Computed values

GW (G₀W₀@PBEsol) predicts that cubic LaAlO3 has a theoretical bandgap energy of 4.9 eV. Experimentally, LaAlO3 (perovskite) has a band gap of 5.6 eV (d-state bandgap).